## BaNaBO$_3$ (C2/m), at 300 K
DFT-r2SCAN results
frequency below which heat is carried in 100 nm grains (50%): 64 cm-1
frequency below which heat is carried in 100 nm grains (90%): 241 cm-1

## Pr$_3$AsS$_5$Cl$_2$ (Cc), at 300 K
DFT-r2SCAN results
frequency below which heat is carried in 100 nm grains (50%): 38 cm-1
frequency below which heat is carried in 100 nm grains (90%): 120 cm-1

## Cu$_3$PSe$_2$S$_2$ (Pmn2$_1$), at 300 K
DFT-r2SCAN results
frequency below which heat is carried in 100 nm grains (50%): 42 cm-1
frequency below which heat is carried in 100 nm grains (90%): 86 cm-1

## GaSiO$_3$ (P$\bar{3}$1m), at 600 K
DFT-r2SCAN results
frequency below which heat is carried in 100 nm grains (50%): 107 cm-1
frequency below which heat is carried in 100 nm grains (90%): 400 cm-1